DFT results

| Formula | Symmetry | Case | Method | Compression modulus [GPa] |
|---|---|---|---|---|
| CrInF6 | No. 148 | - | MACE-MPA-0 (machine-learned potential) | 29 |
| Mo3Ir2Ni | No. 187 | - | PET-OMat-S (machine-learned potential) | 252 |
| ordered Cd0.25Mg0.75S0.75Te0.25 | No. 160 | - | N12 | 52 |
| Sc4AsSe4 | No. 12 | lattice fixed to that of Sc4AsTe4 | GGA-PBEsol | 29 |
| Ba2Ag4InSn3 | No. 115 | - | PET-OMAD-S (machine-learned potential) | 55 |
| Ga2InAs2Sb | No. 156 | - | PET-OMAD-S (machine-learned potential) | 53 |
| Li2MoO4 | Fd-3m | - | SevenNet-l3i5 (machine-learned potential) | 72 |
| ordered Sr1.5Ca1.5Zn | No. 25 | - | PET-OMat-S (machine-learned potential) | 18 |